Task: estimate the r2SCAN+rVV10 result for NaLi7Zn4Ge4Se8S8 in P1.
Answer: formation energy -0.95 eV/atom